First-principles data

We ran r2SCAN meta-GGA on Ba2Rh3Ir in R-3m and found that its width of the hyperbolic energy window is 0.00 eV, its CIELAB chroma is 13, its perceptual lightness L* is 81, its redness (a*) is -2, its CIELAB b* is 12 and its minimum ħω_p over polarizations is 3.72 eV.